## Ra$_2$Hf$_6$N$_9$ (radium hafnium nitride) (space group P$\bar{1}$, #2), (001) face
DFT-r2SCAN results
E$_{vac}$ − E$_F$: 2.6 eV

## intermetallic LuSc$_2$WRu$_4$ (space group P4/mmm, #123), (101) face
DFT-r2SCAN results
E$_{vac}$ − E$_F$: 3.8 eV

## pyrite-type rhodium ditelluride, (201) face
r2SCAN+rVV10 results
E$_{vac}$ − E$_F$: 4.8 eV

## intermetallic CaCu$_2$Sn (space group Fm$\bar{3}$m, #225), (100) face
DFT-r2SCAN results
E$_{vac}$ − E$_F$: 3.1 eV

## TiTcGe (titanium technetium germanide) (space group P$\bar{6}$2m, #189), (30$\bar{3}$2) face
DFT-r2SCAN results
E$_{vac}$ − E$_F$: 4.2 eV

## intermetallic PdSn$_2$ (space group P4/mbm, #127), (111) face
DFT-r2SCAN results
E$_{vac}$ − E$_F$: 4.4 eV

## Sc$_3$SiSb (space group I4/mmm, #139), (001) face
DFT-r2SCAN results
E$_{vac}$ − E$_F$: 4.4 eV

## intermetallic VW (space group Fd$\bar{3}$m, #227), (331) face
DFT-r2SCAN results
E$_{vac}$ − E$_F$: 4.5 eV

## Ti3SeS (space group P4/nmm), (001) surface
r2SCAN+D4 results
E$_{vac}$ − E$_F$: 4.3 eV

## SmFe2Si2 (space group I4/mmm, #139), (116) slab, NM calculation
DFT-PBEsol results
E$_{vac}$ − E$_F$: 4.0 eV

## TaIr$_2$HfSr$_4$O$_{12}$ (space group P$\bar{1}$, #2), (112) face
DFT-r2SCAN results
E$_{vac}$ − E$_F$: 4.5 eV

## ZnTa$_3$S$_6$ (zinc tantalum sulfide) (space group P2$_1$/m, #11), (13$\bar{1}$) face
DFT-PBEsol results
E$_{vac}$ − E$_F$: 4.7 eV